DFT results

Within r²SCAN, the N_O substitutional defect near the SiO2/GaN interface, polar-face model (0.7 Å into the amorphous SiO2 from interface 1, the Ga face, (0001), of GaN against SiO2, at a site bonded to 2 Ga + 1 Si, Fermi level at the VBM of GaN, against N2 molecules and O2 molecules) (remark: one site in one model; not checked against measurements) is found to have a formation energy of the +1 charge state of 4.23 eV, a formation energy of the 0 charge state of 4.34 eV and a formation energy of the -1 charge state of 5.76 eV.
SiH3 on Si-terminated Mo3Si(110) with 8.9 preadsorbed Si atoms per nm² (A = 1.35 nm²) was studied in RPBE//rev-vdW-DF2 (remark: the same calculation in rev-vdW-DF2 missed its lab check on clean surfaces), where its formation energy with SiH4(g) and H2(g) as reference states equals -0.42 eV and its weakening of adsorption relative to the clean surface (positive if weaker) equals 0.26 eV.
Within r²SCAN+rVV10//rev-vdW-DF2, atomic C adsorbed on Ru/Si-terminated CsCl-type RuSi(110) precovered with 14.4 Si per nm² (A = 0.97 nm²) (remark: the same calculation in rev-vdW-DF2 missed its lab check on clean surfaces; the surface itself rearranges) is found to have a formation energy with CH4(g) and H2(g) as reference states of 1.80 eV and a weakening of adsorption relative to the clean surface (positive if weaker) of -0.50 eV.
adsorbed cyclo[C(CH)CCCHCH] on Al-terminated ZrAl3(110) in the D0₂₃ structure was studied in rev-vdW-DF2 (remark: this method missed its lab check), where its formation energy with CH4(g) and H2(g) as reference states equals 7.01 eV.
Within HSE, Si-on-C substitution near the interface of a nitrided SiO2 layer on 4H-SiC(11-20) (5.3 Å into the 4H-SiC from interface 2, at a site bonded to 4 Si, Fermi level at the VBM of 4H-SiC, against Si and graphite) (remark: one site in one model; not checked against measurements) is found to have a formation energy of the +2 charge state of 4.11 eV, a formation energy of the +1 charge state of 3.90 eV and a formation energy of the 0 charge state of 4.15 eV.
Within r²SCAN+rVV10//rev-vdW-DF2, Hf(CH3O)(MeCp) adsorbed on Si-terminated HfSi(210) (axes b < c < a) (remark: the same calculation in rev-vdW-DF2 missed its lab check) is found to have an E_f (vs. Hf(s), CH4(g), H2O(g), H2(g)) of 4.06 eV.
Within r²SCAN+rVV10//rev-vdW-DF2, CH3C(CH2)NC(CH2)NC(CH3)CH3 adsorbed on Al/Cu-terminated η2-CuAl(001) (axes b < c < a) (remark: the same calculation in rev-vdW-DF2 missed its lab check) is found to have a formation energy taking CH4(g), NH3(g) and H2(g) as reference states of 7.67 eV.
Within rev-vdW-DF2, the Si-terminated MoSi2(10-11) slab (hexagonal bulk structure) with CCHCHC adsorbed (remark: this method missed its lab check) is found to have a formation energy with CH4(g) and H2(g) as reference states of 4.86 eV.